Crystal & Symmetry & Functional & Largest lasting moment of a d shell in the paramagnet [μB] & Largest instantaneous moment of a d shell [μB] & Mass enhancement of the quasiparticles \\
\hline
V$_{2}$Nb$_{2}$Si$_{4}$As$_{3}$P & I4mm, No. 107 & PBEsol+DMFT & 0.127 & 1.796 & 1.112 \\